Simulation summary

* SnSi5C6 (space group Cm), +1.2% (001) biaxial strain: PBEsol maximum first-shell bond length around silicon 1.976 angstrom, ε_zz (z normal to the (001) plane) -0.830 %
* orthorhombic tridymite (SiO2) (space group C2221), +1% biaxial strain in the (001) plane: PBE maximum first-shell bond length around silicon 1.626 angstrom, ε_zz (z normal to the (001) plane) -0.007 %
* Hf3Ni2Si3 (space group Cmcm), +1.5% (001) biaxial strain: LDA maximum first-shell bond length around silicon 2.810 angstrom
* ordered Ge1.5Si1.5N4 (space group Imm2), +2.25% (100) biaxial strain: r²SCAN maximum first-shell bond length around silicon 1.956 angstrom, ε_zz (z normal to the (100) plane) -0.733 %